{"compound": "4H-SiC", "space_group": "P63mc", "system": "P on C's site next to vanadium (V, which isn't a vacancy) on Si's site, 4H polytype, charge 0, C3v symmetry", "method": "HSE06 at r2SCAN's lattice", "average distance between the defect P atom and 3 neighboring Si atoms [Å]": 2.153}